First-principles data

compound & symmetry & case & theory & remark & result \\
\hline
Al2B3P4Sb & R3m & - & DFT-HSE06 & - & lowest optical phonon frequency at Γ (imaginary shown as negative) 80.34 cm-1 \\
CsRbLi4BiSb & Pmm2 & at 2 GPa & DFT-PBEsol & without LO-TO splitting & highest optical phonon frequency at Γ 414 cm-1 \\
Nb2VRh & P4/mmm & +3% biaxial strain in the (001) plane & DFT-r2SCAN & - & atomic volume 16.2 Å3/atom \\
Zn2AgGa & P4/mmm & - & SCAN+rVV10 & - & density of states within about 0.2 eV of the Fermi energy 0.276 states/eV per atom \\
Pb3WO6 & C2/m & - & MACE-MPA-0 (machine-learned potential) & - & K$_{0}$ 74 GPa \\
V$_{2}$CuAl & P4/mmm & - & DFT-r2SCAN & - & phonon-limited in-plane resistivity ρ$_{ab}$ at 300 K 14.91 μΩ·cm; ρ$_{ph}$(300 K) along c 44.80 μΩ·cm; electron-phonon interaction constant lambda 0.414; electron mean free path λ (300 K) 4.814 nm \\
Ti$_{2}$CGe & R3m & - & DFT-PBEsol & - & (ρλ)_ab 9.999 10⁻¹⁶ Ω m²; out-of-plane (c-axis) ρλ product 19.33 10⁻¹⁶ Ω m² \\
CuAgB2S4 & I-4 & -1.2% biaxial strain in the (100) plane & DFT-PBEsol & - & lowest optical phonon frequency at Γ (imaginary shown as negative) 60.53 cm-1 \\
Ba$_{2}$InO$_{3}$Br & P4/nmm & (001) plane strained biaxially by -2% & r2SCAN+D3(BJ) & - & static dielectric constant 15.5 \\
ordered In$_{0.2}$Ga$_{0.8}$As & I$\bar{4}$m2 & - & DFT-PBEsol & - & K$_{0}$ 66 GPa \\
CuSiO$_{3}$ (copper metasilicate) & Pmma & (001) plane strained biaxially by +1% & HSE06+D3(BJ) & not the ground state & magnetization M 0.20 Bohr magnetons per atom \\
Ga$_{2}$AlPAs$_{2}$ & P3m1 & - & GFN1-xTB (tight binding) & - & lowest optical phonon frequency at Γ (imaginary shown as negative) 45.75 cm-1 \\